At the RPBE//rev-vdW-DF2 level, the reaction Al(acac)* → Al* + acac* on Al/Sc-terminated Al3Sc(111) (acac: acetylacetonate) (remark: this method puts whole depositions too far uphill) shows a Δ_rE for separately adsorbed species of 0.40 eV.